Simulation summary

formula; system; method; remark; soft-mode dielectric strength normalised to the sum over all polar phonons (E ∥ a); soft-mode fraction of the ionic dielectric constant along b
Ruddlesden-Popper Ba3Sn2O7; stress-free, space group I4/mmm, the ideal Ruddlesden-Popper cell's axes a ≤ b; DFT (LDA); the same calculation in r2SCAN+rVV10 missed its lab check; 0.44; 0.44